DFT results

Q: What does hybrid DFT (HSE06) give for a monoclinic BaPO3F(110) slab (space group P21/c) (top layer F, then O and O, from the bulk band edges)?
A: The electron affinity is 0.7 eV.

Task: estimate the DFT (r2SCAN) result for an orthorhombic GaY3S6(010) slab (space group Cmc21) (top layer 2 S, then S, from the bulk band edges).
Answer: electron affinity 4.6 eV

Q: What does hybrid DFT (HSE06) give for a monoclinic WZnO4(001) slab (space group P21/c) (top layer O, then O and ZnW, from the bulk band edges)?
A: The electron affinity is 6.2 eV.

Task: estimate the DFT (r2SCAN) result for a monoclinic CsSO3F(100) slab (space group P21/c) (top layer O, then O and CsS, from the bulk band edges).
Answer: electron affinity 1.1 eV

Q: What does r2SCAN+U+rVV10 give for a triclinic MnSeO4·5H2O(011) slab (space group P-1) (top layer O (out of OH), then half a layer of H, H (out of OH) and H, from the bulk band edges)?
A: The electron affinity is 3.3 eV.

Q: What does DFT (r2SCAN) give for a tetragonal TiZr3O8(001) slab (space group I-42m) (top layer 2 O, then 2 Zr, from the bulk band edges)?
A: The electron affinity is 4.1 eV.

Q: What does hybrid DFT (HSE06) give for a monoclinic AsSe2(31-2) slab (space group C2/m) (top layer Se, then Se and Se, from the bulk band edges)?
A: The electron affinity is 4.0 eV.

Q: What does hybrid DFT (HSE06) give for the (001) surface of Sr2ZnTeO6 (space group C2/m) (ending in half a plane of Zn over O, from the bulk band edges)?
A: The electron affinity is 2.6 eV.